Calculated properties

PBEsol run on La₄Pd₂Sn₅ [C2/m] finished: average volume per atom = 26.5 Å3/atom
r2SCAN run on Nb₂Ru [I4/mmm], (001)-oriented surface, 19.1 Å thick film finished: density of states N(E) averaged over approximately EF ± 0.2 eV = 1.188 states/eV per atom
HSE06 run on rubidium permanganate [Pnma] finished: calculated Eg = 3.59 eV
HSE06 run on LaAu₄ZnAl₂ [R3̄m], neutral aluminum on the gold site (AlAu) (4-fold site), cell size N_atoms = 32 finished: density of states N(E) averaged over approximately EF ± 0.4 eV = 0.332 states/eV per atom
HSE06 run on Pd₂P [Fm3̄m], (111)-oriented surface, 9.8 Å thick film finished: density of states N(E) averaged over approximately EF ± 0.2 eV = 0.373 states/eV per atom
r2SCAN+D3(BJ) run on WTiMo2Se7S [P1], middle pair finished: cell parameter a = 6.627 Å, b-axis length = 6.659 Å, length of lattice vector c = 13.23 Å, minimum S–S separation = 3.890 Å
PBEsol run on CaV₂Ga₄ [I4/mmm], (101)-oriented surface, 8.1 Å thick film finished: calculated Eg = 0.00 eV
PBEsol+DMFT run on LiFeO₃ [R3̄], neutral lithium on the iron site (LiFe), cell size N_atoms = 40 finished: largest persistent d-electron local moment in the paramagnet = 2.725 μB, highest instantaneous on-site magnetic moment of the d electrons = 3.023 μB